Computed values

- Pd2CuAuZn (space group Cmcm): PET-OMat-S (machine-learned potential) (remark: without LO-TO splitting) ω_max(Γ) 218 cm-1
- CuGa2PS2 (space group I-4m2, tetragonal): PBEsol (remark: without LO-TO splitting) ω_max(Γ) 374 cm-1
- NbPt6Sn (space group P4/mmm): PET-OMat-S (machine-learned potential) (remark: without LO-TO splitting) ω_max(Γ) 200 cm-1
- AlMoNb2 (space group Fm-3m, cubic): PBEsol (remark: without LO-TO splitting) ω_max(Γ) 321 cm-1
- Co3Pt4Cu (space group P4/mmm): MACE-MPA-0 (machine-learned potential) (remark: without LO-TO splitting) ω_max(Γ) 224 cm-1
- Nb2Ti3V2 (space group C2/m, monoclinic): PBEsol (remark: without LO-TO splitting) ω_max(Γ) 249 cm-1
- Co8MoTa2W (space group P3m1, trigonal): PBEsol (remark: without LO-TO splitting) ω_max(Γ) 402 cm-1
- CaS4Sr (space group P4/nbm, tetragonal): PET-OMAD-S (machine-learned potential) (remark: without LO-TO splitting) ω_max(Γ) 471 cm-1